Compound	Symmetry	Method	Result
Rb2CeZn3F12	R-3m	r2SCAN meta-GGA	closest Zn–F contact distance 1.97 angstrom; closest Ce–F contact distance 2.24 angstrom; closest Rb–F contact distance 2.85 angstrom
ReRbCsO$_{4}$	I$\bar{4}$	r²SCAN+rVV10	closest Re–O contact distance 1.78 angstrom; closest Rb–O contact distance 2.77 angstrom; closest Cs–O contact distance 2.97 angstrom
BiSF	P6$_{3}$/mmc	r2SCAN meta-GGA	closest Bi–F contact distance 2.42 angstrom; closest Bi–S contact distance 2.80 angstrom
GaBa$_{2}$Te	Cmcm	r²SCAN+rVV10	Ga–Ga nearest-neighbor distance 2.89 angstrom; closest Ba–Te contact distance 3.43 angstrom
Ba4ScU3O12	C2/m	r²SCAN+U	closest U–O contact distance 2.13 angstrom; closest Sc–O contact distance 2.14 angstrom; closest Ba–O contact distance 2.67 angstrom
YZr2Nb	P4/mmm	r2SCAN meta-GGA	closest Zr–Nb contact distance 2.95 angstrom; closest Y–Zr contact distance 3.38 angstrom
Nb2CoSi2	C2/m	r2SCAN meta-GGA	closest Co–Si contact distance 2.20 angstrom; closest Nb–Si contact distance 2.59 angstrom
CsAuThSe3	Cmcm	r²SCAN+rVV10	closest Au–Se contact distance 2.59 angstrom; closest Th–Se contact distance 2.91 angstrom; closest Cs–Se contact distance 3.58 angstrom
GaCrMg$_{14}$	P$\bar{6}$m2	r2SCAN meta-GGA	closest Mg–Ga contact distance 3.07 angstrom; Mg–Mg nearest-neighbor distance 3.07 angstrom; closest Mg–Cr contact distance 3.09 angstrom
Pt$_{7}$ZnGe$_{2}$Bi$_{2}$	I4/mmm	r2SCAN meta-GGA	closest Pt–Ge contact distance 2.42 angstrom; closest Pt–Zn contact distance 2.78 angstrom; closest Pt–Bi contact distance 2.82 angstrom
TiPtO$_{4}$	I4$_{1}$md	r2SCAN meta-GGA	closest Ti–O contact distance 1.93 angstrom; closest Pt–O contact distance 1.99 angstrom
ScLa$_{3}$Ge$_{2}$	Immm	r2SCAN meta-GGA	closest Sc–Ge contact distance 3.04 angstrom; closest La–Ge contact distance 3.15 angstrom
ZnCoMn$_{2}$	P4mm	r2SCAN meta-GGA	closest Co–Zn contact distance 2.50 angstrom; closest Mn–Co contact distance 2.51 angstrom; Mn–Mn nearest-neighbor distance 2.61 angstrom
ZnAu$_{14}$Cr	Amm2	r2SCAN meta-GGA	closest Au–Zn contact distance 2.81 angstrom; closest Cr–Au contact distance 2.82 angstrom; Au–Au nearest-neighbor distance 2.85 angstrom
C$_{14}$H$_{15}$N$_{3}$OS$_{2}$	P$\bar{1}$	r²SCAN+rVV10	closest C–H contact distance 1.08 angstrom; closest C–O contact distance 1.23 angstrom; closest C–N contact distance 1.29 angstrom; C–C nearest-neighbor distance 1.38 angstrom; closest C–S contact distance 1.67 angstrom
SrCa3Ni	P-1	r²SCAN+rVV10	Ni–Ni nearest-neighbor distance 2.35 angstrom; closest Ca–Ni contact distance 2.84 angstrom; closest Sr–Ni contact distance 2.97 angstrom
Zr$_{3}$Y$_{2}$Ge$_{4}$	P2$_{1}$/c	r2SCAN meta-GGA	closest Zr–Ge contact distance 2.73 angstrom; closest Y–Ge contact distance 2.91 angstrom
ScFeO$_{3}$	P6$_{3}$/mmc	r²SCAN+U	closest Fe–O contact distance 1.91 angstrom; closest Sc–O contact distance 2.15 angstrom
SnGaMg$_{2}$	P4/mmm	r2SCAN meta-GGA	closest Mg–Ga contact distance 3.07 angstrom; closest Mg–Sn contact distance 3.07 angstrom
VCr$_{3}$Na$_{4}$O$_{8}$	R$\bar{3}$m	r²SCAN+U	closest Cr–O contact distance 2.02 angstrom; closest V–O contact distance 2.04 angstrom; closest Na–O contact distance 2.34 angstrom
C$_{15}$H$_{18}$ClF$_{2}$NO	C2	r²SCAN+rVV10	closest H–N contact distance 1.07 angstrom; closest C–H contact distance 1.08 angstrom; closest C–F contact distance 1.34 angstrom; C–C nearest-neighbor distance 1.39 angstrom; closest C–O contact distance 1.42 angstrom; closest C–N contact distance 1.49 angstrom
LiHI	Immm	r²SCAN+rVV10	H–H nearest-neighbor distance 0.75 angstrom; closest Li–I contact distance 2.76 angstrom
MgY$_{2}$	Cmcm	r2SCAN meta-GGA	closest Y–Mg contact distance 3.29 angstrom
Ru$_{5}$Si$_{3}$	Pbam	r2SCAN meta-GGA	closest Ru–Si contact distance 2.37 angstrom